Computed values

| formula | space group | theory | result |
|---|---|---|---|
| In2S3 | R-3c | r2SCAN+rVV10 | CB to CB+1 separation ΔE at the CBM k-point 1.65 eV; minimum VB1–VB2 splitting over states near the VBM 0.08 eV; lowest hole effective mass in any crystal direction 0.94 m0; m<sub>h</sub>* along the heaviest direction 1.06 m0; depth of the highest opposite-spin valence state below the valence band maximum 0.00 eV; separation ΔE between the top valence band and the next lower band at the hole band edge 0.26 eV |
| MgZn<sub>4</sub>S<sub>5</sub> | P3m1 | r2SCAN meta-GGA | CB to CB+1 separation ΔE at the CBM k-point 0.53 eV; minimum VB1–VB2 splitting over states near the VBM 0.00 eV; lowest hole effective mass in any crystal direction 0.94 m0; depth of the highest opposite-spin valence state below the valence band maximum 0.00 eV; separation ΔE between the top valence band and the next lower band at the hole band edge 0.00 eV |
| liberite (Li<sub>2</sub>BeSiO<sub>4</sub>) | - | r2SCAN+rVV10 | CB to CB+1 separation ΔE at the CBM k-point 2.67 eV; minimum VB1–VB2 splitting over states near the VBM 0.00 eV; lowest hole effective mass in any crystal direction 1.89 m0; m<sub>h</sub>* along the heaviest direction 7.59 m0; depth of the highest opposite-spin valence state below the valence band maximum 0.00 eV; separation ΔE between the top valence band and the next lower band at the hole band edge 0.08 eV |
| CuAlTeS | I2<sub>1</sub>2<sub>1</sub>2<sub>1</sub> | r2SCAN+rVV10 | CB to CB+1 separation ΔE at the CBM k-point 1.52 eV; minimum VB1–VB2 splitting over states near the VBM 0.07 eV; lowest hole effective mass in any crystal direction 0.58 m0; m<sub>h</sub>* along the heaviest direction 1.71 m0; depth of the highest opposite-spin valence state below the valence band maximum 0.00 eV; separation ΔE between the top valence band and the next lower band at the hole band edge 0.16 eV |
| Bi<sub>3</sub>SbO<sub>7</sub> | P-1 | r2SCAN meta-GGA | CB to CB+1 separation ΔE at the CBM k-point 0.71 eV; minimum VB1–VB2 splitting over states near the VBM 0.08 eV; lowest hole effective mass in any crystal direction 2.55 m0; m<sub>h</sub>* along the heaviest direction 5.19 m0; depth of the highest opposite-spin valence state below the valence band maximum 0.00 eV; separation ΔE between the top valence band and the next lower band at the hole band edge 0.30 eV |
| Bi<sub>15</sub>ScO<sub>24</sub> | Pm | r2SCAN meta-GGA | CB to CB+1 separation ΔE at the CBM k-point 0.51 eV; minimum VB1–VB2 splitting over states near the VBM 0.01 eV; lowest hole effective mass in any crystal direction 2.71 m0; m<sub>h</sub>* along the heaviest direction 4.55 m0; depth of the highest opposite-spin valence state below the valence band maximum 0.00 eV; separation ΔE between the top valence band and the next lower band at the hole band edge 0.05 eV |
| Mg<sub>2</sub>CdS<sub>3</sub> | Fdd2 | r2SCAN meta-GGA | CB to CB+1 separation ΔE at the CBM k-point 1.07 eV; minimum VB1–VB2 splitting over states near the VBM 0.00 eV; lowest hole effective mass in any crystal direction 1.01 m0; m<sub>h</sub>* along the heaviest direction 3.27 m0; depth of the highest opposite-spin valence state below the valence band maximum 0.00 eV; separation ΔE between the top valence band and the next lower band at the hole band edge 0.01 eV |
| Sc<sub>4</sub>O<sub>4</sub>S<sub>3</sub> | Amm2 | r2SCAN+rVV10 | CB to CB+1 separation ΔE at the CBM k-point 0.82 eV; minimum VB1–VB2 splitting over states near the VBM 0.81 eV; lowest hole effective mass in any crystal direction 0.35 m0; m<sub>h</sub>* along the heaviest direction 2.30 m0; depth of the highest opposite-spin valence state below the valence band maximum 0.00 eV; separation ΔE between the top valence band and the next lower band at the hole band edge 0.92 eV |
| BiScTe<sub>3</sub> | R3m | r2SCAN+rVV10 | CB to CB+1 separation ΔE at the CBM k-point 0.54 eV; minimum VB1–VB2 splitting over states near the VBM 0.29 eV; lowest hole effective mass in any crystal direction 0.37 m0; m<sub>h</sub>* along the heaviest direction 0.62 m0; depth of the highest opposite-spin valence state below the valence band maximum 0.00 eV; separation ΔE between the top valence band and the next lower band at the hole band edge 0.36 eV |
| cubic perovskite SrSiO<sub>3</sub> | - | r2SCAN meta-GGA | CB to CB+1 separation ΔE at the CBM k-point 2.65 eV; minimum VB1–VB2 splitting over states near the VBM 0.00 eV; lowest hole effective mass in any crystal direction 1.58 m0; m<sub>h</sub>* along the heaviest direction 1.58 m0; depth of the highest opposite-spin valence state below the valence band maximum 0.00 eV; separation ΔE between the top valence band and the next lower band at the hole band edge 0.00 eV |
| Ba3TiO5 | I4/mcm | r2SCAN meta-GGA | CB to CB+1 separation ΔE at the CBM k-point 0.50 eV; minimum VB1–VB2 splitting over states near the VBM 0.00 eV; lowest hole effective mass in any crystal direction 0.97 m0; depth of the highest opposite-spin valence state below the valence band maximum 0.00 eV; separation ΔE between the top valence band and the next lower band at the hole band edge 0.00 eV |
| HfTeO5 | Cc | r2SCAN meta-GGA | CB to CB+1 separation ΔE at the CBM k-point 3.36 eV; minimum VB1–VB2 splitting over states near the VBM 0.13 eV; lowest hole effective mass in any crystal direction 1.78 m0; depth of the highest opposite-spin valence state below the valence band maximum 0.00 eV; separation ΔE between the top valence band and the next lower band at the hole band edge 0.26 eV |
| InAlS<sub>3</sub> | P6<sub>1</sub> | r2SCAN+rVV10 | CB to CB+1 separation ΔE at the CBM k-point 0.37 eV; minimum VB1–VB2 splitting over states near the VBM 0.00 eV; lowest hole effective mass in any crystal direction 1.32 m0; m<sub>h</sub>* along the heaviest direction 6.52 m0; depth of the highest opposite-spin valence state below the valence band maximum 0.00 eV; separation ΔE between the top valence band and the next lower band at the hole band edge 0.05 eV |
| Sr2CuTeO6 | I4/m | r2SCAN+rVV10 | CB to CB+1 separation ΔE at the CBM k-point 4.31 eV; minimum VB1–VB2 splitting over states near the VBM 0.71 eV; lowest hole effective mass in any crystal direction 0.85 m0; m<sub>h</sub>* along the heaviest direction 3.03 m0; depth of the highest opposite-spin valence state below the valence band maximum 0.28 eV; separation ΔE between the top valence band and the next lower band at the hole band edge 0.81 eV |
| Zn<sub>2</sub>SiO<sub>4</sub> phase III | - | r2SCAN+rVV10 | CB to CB+1 separation ΔE at the CBM k-point 2.17 eV; minimum VB1–VB2 splitting over states near the VBM 0.09 eV; lowest hole effective mass in any crystal direction 1.16 m0; m<sub>h</sub>* along the heaviest direction 5.06 m0; depth of the highest opposite-spin valence state below the valence band maximum 0.00 eV; separation ΔE between the top valence band and the next lower band at the hole band edge 0.15 eV |
| Zn<sub>2</sub>BeO<sub>3</sub> | Cmc2<sub>1</sub> | r2SCAN+rVV10 | CB to CB+1 separation ΔE at the CBM k-point 4.18 eV; minimum VB1–VB2 splitting over states near the VBM 0.01 eV; lowest hole effective mass in any crystal direction 1.13 m0; m<sub>h</sub>* along the heaviest direction 3.49 m0; depth of the highest opposite-spin valence state below the valence band maximum 0.00 eV; separation ΔE between the top valence band and the next lower band at the hole band edge 0.04 eV |